DFT results

HSE predicts that B-site Mn in zinc-blende boron nitride (total magnetic moment 2 μB for q = +2 and 1 μB for q = +1) (remark: such values missed their lab check) has a 0 K emission peak width (FWHM) for capture of a CBM electron by the +2 charge state of 0.52 eV.
HISS gives Hf-site Ti adjacent to an interstitial N atom in monoclinic hafnium oxide (net spin moment: 0 μB for charge -1, 1 μB for charge -2, metastable defect configuration for charge -1) (remark: one charge is never the lowest (negative U); the host also self-traps holes; such values missed their lab check) a spectral width of the emission at T = 0 K (h⁺ capture, initial q = -2) of 0.56 eV.
DD-r²SCAN gives Si-site Zr adjacent to an interstitial H atom in alpha-quartz silica (total magnetic moment 0 μB for q = +1 and 1 μB for q = 0) (remark: one charge is never the lowest (negative U); such values missed their lab check) a 0 K emission peak width (FWHM) for capture of a CBM electron by the +1 charge state of 0.60 eV and a spectral width of the emission at T = 0 K (h⁺ capture, initial q = 0) of 0.59 eV.
r²SCAN gives La-site C in hexagonal lanthanum oxide (space group P-3m1) (net spin moment: 1 μB for charge -2, 2 μB for charge -3, metastable defect configuration for charge -3) (remark: it has rearranged away from the named sites; one charge is never the lowest (negative U); the same atoms are lower as another defect; the host also self-traps holes; such values missed their lab check) a spectral width of the emission at T = 0 K (h⁺ capture, initial q = -3) of 0.43 eV.
DD-r²SCAN gives Ta on Ga's site in zinc-blende GaP (space group F-43m) (net spin 1 μB at charge +1 and 2 μB at charge 0) (remark: such values missed their lab check) a 0 K emission peak width (FWHM) for capture of a CBM electron by the +1 charge state of 0.14 eV and a spectral width of the emission at T = 0 K (h⁺ capture, initial q = 0) of 0.13 eV.
HISS gives a Zr interstitial in monoclinic zirconia (space group P2₁/c) (total magnetic moment 0 μB for q = +2 and 1 μB for q = +1) (remark: a lower electronic state was found; the host also self-traps holes; such values missed their lab check) a spectral width of the emission at T = 0 K (h⁺ capture, initial q = +1) of 0.48 eV.
r²SCAN predicts that Ga-site Ti in cubic gallium antimonide (total magnetic moment 1 μB for q = 0 and 2 μB for q = -1) (remark: such values missed their lab check) has a spectral width of the emission at T = 0 K (h⁺ capture, initial q = -1) of 0.06 eV.
HISS predicts that P on Si's site next to a vacancy of Ge in zinc-blende SiGe (space group F-43m) (an ordered alloy, net spin 1 μB at charge 0 and 0 μB at charge -1) (remark: the same atoms are lower as another defect; such values missed their lab check) has a 0 K emission peak width (FWHM) for capture of a CBM electron by the 0 charge state of 0.08 eV and a spectral width of the emission at T = 0 K (h⁺ capture, initial q = -1) of 0.06 eV.
DD-r²SCAN gives Si-site Sc adjacent to a C interstitial in 4H-silicon carbide (Si site with quasi-cubic stacking, spin magnetic moments of 1 μB in the 0 charge state and 0 μB in the -1 charge state, with the -1 state in a metastable atomic configuration) (remark: such values missed their lab check) a 0 K emission peak width (FWHM) for capture of a CBM electron by the 0 charge state of 0.46 eV and a spectral width of the emission at T = 0 K (h⁺ capture, initial q = -1) of 0.47 eV.
HISS predicts that substitutional C adjacent to an interstitial Co atom in diamond cubic silicon (space group Fd-3m) (total magnetic moment 2 μB for q = +1 and 1 μB for q = 0) (remark: the pair isn't bound at some charges; such values missed their lab check) has a spectral width of the emission at T = 0 K (h⁺ capture, initial q = 0) of 0.19 eV.
r²SCAN predicts that As on the B site in cubic boron arsenide (total magnetic moment 1 μB for q = +1 and 0 μB for q = 0) (remark: such values missed their lab check) has a 0 K emission peak width (FWHM) for capture of a CBM electron by the +1 charge state of 0.09 eV and a spectral width of the emission at T = 0 K (h⁺ capture, initial q = 0) of 0.10 eV.
HISS gives Hf-site Ag in HZO (space group Pc) (total magnetic moment 0 μB for q = -1 and 1 μB for q = -2) (remark: such values missed their lab check) a 0 K emission peak width (FWHM) for capture of a CBM electron by the -1 charge state of 0.64 eV.
DD-r²SCAN gives Ti-site Ir in rutile titanium dioxide (total magnetic moment 1 μB for q = 0 and 0 μB for q = -1) (remark: depends on the cell's size; such values missed their lab check) a 0 K emission peak width (FWHM) for capture of a CBM electron by the 0 charge state of 0.45 eV.
r²SCAN predicts that Ga-site In adjacent to a Ga vacancy in wurtzite gallium nitride (space group P6₃mc) (total magnetic moment 2 μB for q = +1 and 3 μB for q = 0) (remark: the same atoms are lower as another defect; may be a broken-symmetry spin state; the spin is unsure; such values missed their lab check) has a 0 K emission peak width (FWHM) for capture of a CBM electron by the +1 charge state of 0.31 eV.
HISS gives Ga on Al's site next to interstitial H in alpha-Al2O3 (space group R-3c) (net spin 1 μB at charge 0 and 0 μB at charge -1) (remark: one charge is never the lowest (negative U); such values missed their lab check) a 0 K emission peak width (FWHM) for capture of a CBM electron by the 0 charge state of 0.84 eV and a spectral width of the emission at T = 0 K (h⁺ capture, initial q = -1) of 0.80 eV.
HSE predicts that an interstitial Ta atom in zinc-blende gallium arsenide (space group F-43m) (total magnetic moment 2 μB for q = +1 and 1 μB for q = 0) (remark: such values missed their lab check) has a spectral width of the emission at T = 0 K (h⁺ capture, initial q = 0) of 0.12 eV.
HISS predicts that In-site Rh in zinc-blende indium phosphide (space group F-43m) (total magnetic moment 0 μB for q = +2 and 1 μB for q = +1) (remark: such values missed their lab check) has a 0 K emission peak width (FWHM) for capture of a CBM electron by the +2 charge state of 0.16 eV.
DD-r²SCAN gives P on Al's site in wurtzite AlN (space group P63mc) (net spin 1 μB at charge -1 and 0 μB at charge -2) (remark: one charge is never the lowest (negative U); such values missed their lab check) a spectral width of the emission at T = 0 K (h⁺ capture, initial q = -2) of 0.56 eV.